Calculated properties

According to PET-OMat-S (machine-learned potential), the (010) surface of orthorhombic titanium monosilicide (TiSi) (Cmmm, no. 65) (8.4 Å thick film) has a surface energy σ of 1.03 J/m2.

At the LDA level, the (100) surface of KZn2Ga2 (P4/nmm) (8.9 Å film) shows a surface energy σ of 0.78 J/m2.

According to GGA-PBEsol, the (001) surface of rock-salt lead sulfide (12.0 Å thick film) (remark: doubtful: it includes the strain energy of another functional's geometry) has a surface energy σ of 0.21 J/m2.

At the r²SCAN level, the (001) surface of B1 scandium nitride (8.9 Å thick film) (remark: doubtful: it includes the strain energy of another functional's geometry) shows a surface energy σ of 1.34 J/m2.

According to GGA-PBE, the (100) surface of SnGeO4 (Cmmm) (6.5 Å film) (remark: doubtful: it includes the strain energy of another functional's geometry) has a surface energy σ of 0.79 J/m2.

According to PET-OMat-S+D3(BJ) (machine-learned potential), the (010) surface of orthorhombic B5N2P3 (Imm2, no. 44) (14.8 Å thick film) has a surface energy σ of 2.26 J/m2.

According to PET-OMAD-S+D3(BJ) (machine-learned potential), the (110) surface of cubic magnesium telluride (MgTe) (F-43m, no. 216) (4.6 Å thick film) has a surface energy σ of 0.49 J/m2.

At the r²SCAN level, the (100) surface of PdNiSi2 (Pmn21) (5.1 Å film) shows a surface energy σ of 1.56 J/m2.

At the GGA-PBEsol level, the (001) surface of anatase hafnium oxide (7.8 Å thick film) shows a surface energy σ of 1.36 J/m2.

At the GGA-PBEsol level, the (110) surface of L10 CoNi (5.1 Å thick film) shows a surface energy σ of 2.87 J/m2.

According to GGA-PBE, the (11-20) surface of hexagonal CoPd (P-6m2, no. 187) (6.6 Å thick film) (remark: doubtful: it includes the strain energy of another functional's geometry) has a surface energy σ of 1.96 J/m2.

At the AM05 level, the (100) surface of monoclinic ordered W0.5Mo0.5Si2 (C2/m, no. 12) (3.9 Å thick film) (remark: doubtful: it includes the strain energy of another functional's geometry) shows a surface energy σ of 2.80 J/m2.